PtTeClF (space group P$\bar{1}$) was studied in rVV10 (remark: doubtful), where its effective mass of electrons equals 0.54 m₀.
gallium monoxide (space group Imm2) was studied in HSE06 hybrid DFT, where its calculated minimum vertical band gap equals 2.834 eV.
Within PET-OMat-S (machine-learned potential), Zn$_4$Cd$_3$S$_7$ (space group R3m) is found to have a bulk modulus of 60 GPa.
PdSrGe$_3$ (space group Fmm2) was studied in HSE06 hybrid DFT, where its density of electronic states g(E) within roughly 0.4 eV on either side of the Fermi level equals 0.288 states/eV per atom.
Within DFT-LDA, PbSnZn$_2$Mg$_2$O$_8$ (space group C2/m) (remark: doubtful: it includes the strain energy of another functional's geometry) is found to have a formation enthalpy of -2.06 eV atom⁻¹.
Ag$_4$PtCu (space group C2/m) was studied in MS-B86bl, where its density of electronic states g(E) within roughly 0.2 eV on either side of the Fermi level equals 0.316 states/eV per atom.
Within HSE06 hybrid DFT, Ga$_2$Ni$_4$ZrSc (space group P$\bar{6}$m2) (fixed LaZrNi$_4$Ga$_2$ cell) is found to have a calculated E$_{gap}$ of 0.00 eV.
ordered NbSe$_{0.5}$S$_{1.5}$ (space group P$\bar{3}$m1) was studied in rVV10, where its formation enthalpy equals -1.05 eV atom⁻¹.
Sc$_2$S (space group P4/nmm) ((100) plane strained biaxially by +1.5%) was studied in r2SCAN meta-GGA (remark: without LO-TO splitting), where its highest Γ-point phonon frequency equals 338 cm⁻¹.
Within GFN1-xTB (tight binding), Bi$_2$Te$_2$Se (space group Cm) is found to have a highest phonon frequency at q = 0 for the cell used in the calculation of 188.9 cm⁻¹ and a Bi$_2$Te$_3$–Bi$_2$Se$_3$ mixing energy (R$\bar{3}$m endmembers as reference) of 6.070 meV atom⁻¹.
SnInSb (space group P3m1) (-0.75% [0001] uniaxial strain) was studied in r2SCAN meta-GGA, where its density of electronic states g(E) within roughly 0.2 eV on either side of the Fermi level equals 0.370 states/eV per atom.
Sc$_2$ZnGeN$_4$ (space group I$\bar{4}$) was studied in HSE06 hybrid DFT, where its cell volume per atom equals 12.9 Å³ per atom.
Within GGA-PBEsol, Ag$_2$Hf (space group P6/mmm) (fixed HfCu$_2$ cell) is found to have a density of electronic states g(E) within roughly 0.2 eV on either side of the Fermi level of 0.481 states/eV per atom, an average band velocity magnitude at E$_F$ of 5.568 10⁵ m/s, a free-carrier plasma energy averaged over all directions of 5.615 eV, a ħω_p,ab of 5.171 eV, an intraband plasma frequency ω$_p$ (E ∥ c) of 6.412 eV and a direction-averaged ρλ of 10.17 10⁻¹⁶ Ω m².
InGa3O6 (space group Cm) was studied in SevenNet-0 (machine-learned potential), where its highest phonon frequency at q = 0 for the cell used in the calculation equals 679.5 cm⁻¹.
NbAl$_2$LiO$_6$ (space group R3) was studied in r²SCAN+D3(BJ)-ATM, where its hole conductivity effective mass (directional harmonic mean) equals 2.298 m₀.
CsIrTe2 (space group R-3m) was studied in GGA-PBEsol (remark: doubtful), where its total (electronic + ionic) dielectric constant equals 16.0.